DFT-PBEsol gives trigonal B1 N2 Sc1 (space group P3m1) a ρ of 3.481 g/cm3, a mean distance to the closest neighbouring atom of 1.688 Å, a length of lattice vector a of 3.044 Å, a lattice parameter c of 4.980 Å and a Sc–neighbour distance averaged over the 4 closest atoms of 2.008 Å.
mBJ gives cubic Al1 O3 Sb1 (space group Pm$\bar{3}$m) an electron effective mass of 0.21 m0.
DFT-PBE gives In2SbAs (space group P3m1) (3 + 3 superlattice) a volume of 33.0 Å³ per atom.
DFT-PBEsol predicts that rhombohedral C2 Fe1 Mn1 O6 (space group R32) (superlattice with a 2 + 2 repeat) (remark: not the ground state) has a θ$_D$ from the mean sound velocity of 503.8 K.
MACE-MPA-0+D3(BJ) (machine-learned potential) gives orthorhombic ordered Cs$_{0.5}$Rb$_{0.5}$O (space group Pmmn) (superlattice with a 1 + 1 repeat) a heat of formation of -1.23 eV/atom.
r2SCAN+rVV10 predicts that a 2D sheet of Bi1 Sb1 Se1 Te2 (bilayer, 180° twist, Te on top of Sb) (remark: doubtful) has an E$_{vac}$ − E$_{VBM}$ of 5.11 eV.
WC predicts that a 2D sheet of Pt1 Se2 (parallel-stacked bilayer with Se directly above non-interfacial Se) has an E$_{vac}$ − E$_{VBM}$ of 4.81 eV.
DFT (r2SCAN) predicts that tetragonal Al2 Ga1 Sb4 Ti1 (space group P$\bar{4}$m2) (remark: doubtful) has a near-Fermi-level density of states (DOS, window half-width ≈ 0.4 eV) of 0.239 states/eV per atom and a spin polarization near the Fermi level of 94.61 %.
WC gives CoNiCu (space group P3m1) a near-Fermi-level density of states (DOS, window half-width ≈ 0.4 eV) of 1.006 states/eV per atom, a spin polarization near the Fermi level of -64.68 % and a maximum local spin moment of 1.648 μB.
LDA+SOC gives a 2D sheet of S1 Se1 W1 (bilayer, 0° twist, Se atop W) (remark: doubtful) an electron affinity (EA) of 5.06 eV.
DFT-PBEsol predicts that cubic Be4 Cu1 Mg1 (space group F$\bar{4}$3m) has a near-Fermi-level density of states (DOS, window half-width ≈ 0.4 eV) of 0.213 states/eV per atom.
DFT (LDA) gives rhombohedral ordered YSc$_{0.5}$In$_{0.5}$N$_2$ (space group R$\bar{3}$m) (superlattice with a 1 + 1 repeat) a heat of formation of -1.61 eV/atom.
DFT-PBEsol gives trigonal ordered Ga$_{0.5}$Al$_{0.5}$P (space group P3m1) a directionally averaged hole effective mass (harmonic mean) of 0.321 m0.
PET-OMat-S (machine-learned potential) predicts that LaGdPt2Bi2 (space group P-4m2) (1 + 1 superlattice) has a bulk elastic modulus of 82 GPa.
revPBE gives tetragonal Pd1 Pt1 (space group P4/nmm) (superlattice with a 2 + 2 repeat) (remark: doubtful) a near-Fermi-level density of states (DOS, window half-width ≈ 0.4 eV) of 1.626 states/eV per atom.
PBE+D3(BJ) predicts that a 2D sheet of ordered GaTe$_{0.5}$Se$_{0.5}$ (bilayer, 0° twist, Te atop Ga) has a length of lattice vector a of 3.935 Å, a mean distance to the closest neighbouring atom of 2.518 Å, a thickness d from the bottommost to the topmost atom of 13.04 Å and a vertical separation of the two layer centers of 8.129 Å.